Calculated properties

[r2SCAN+rVV10] KLuBeTe3 (Cmcm): field gradient Vzz (K) = 0.27 ×10²¹ V/m², field gradient's asymmetry (K) = 0.16, quadrupole coupling size (K) = 0.399 MHz, highest NQR line (K) = 0.200 MHz, field gradient Vzz (Lu) = 8.45 ×10²¹ V/m², field gradient's asymmetry (Lu) = 0.39
[r2SCAN] Ca1 H6 Ir1 Na1 (F-43m): bulk over shear modulus = 1.45, longitudinal sound speed = 4.38 km/s, transverse sound speed = 2.63 km/s, mean sound speed = 2.90 km/s, Debye temperature = 398 K, minimum lattice thermal conductivity = 1.1 W/(m K)
[r2SCAN] Ga4 Ge1 Mg2 (I4/mmm): shear modulus = 20.0 GPa, Young's modulus = 54.2 GPa, Poisson ratio = 0.35, density = 5.04 g/cm³, hydrostatic bulk modulus = 61.6 GPa, universal anisotropy index = 11
[r2SCAN+rVV10] Pu1 Rb3 Te6 Y2 (C2/m): energy above hull = 0.0 meV/atom, cohesive energy = 4.08 eV/atom, density = 5.34 g/cm³, formation energy with spin-orbit coupling = -1.577 eV/atom